First-principles data

Formula, Space group, System, Method, Result
Y2GaTe, R-3m, -, r²SCAN, enthalpy of formation -1.1 eV/atom
Sr2CaInN3, P4/mmm, -, BEEF-vdW, softest optical mode frequency at q = 0 (negative if unstable) 78.89 cm⁻¹
SrCa3S4, P4/mmm, -1.5% uniaxial strain along [110], r²SCAN, total (electronic + ionic) dielectric constant 11
In2SnS5, P1, -, HSE, calculated E_gap 2.4 eV